Computed values

1. α-cristobalite SiO2(101) with 4.9 single silanols per nm², Sn atom (in C6H18SbSi2Sn; bonded to Sb, and to O of the surface) of the adsorbed product of the step O-SnCl* + Sb(SiMe3)3 → O-Sn(Sb(SiMe3)2)* + SiMe3Cl (earlier: SnCl2 binds at O-H and loses Cl as HCl), coverage 0.61 per nm²: HSE06 ΔSCF on r2SCAN+rVV10 geometries (remark: its lab check passed, but had no case like this; its calibration, in a metal, may not carry over; the product may have lower forms; less sure, as electrons probably drifted into a level that the hole pulls down) binding energy E<sub>b</sub> of the tin 3d5/2 level with respect to the vacuum level of the surface without adsorbates (calibrated to one measured line) 491.75 eV